Simulation summary

DFT-HSE06 predicts that Ti6TeSe [Pm-3] has a heat of formation of -0.36 eV/atom. DFT-PBEsol gives Ba2Zn [I4/mcm] a heat of formation of -0.06 eV/atom.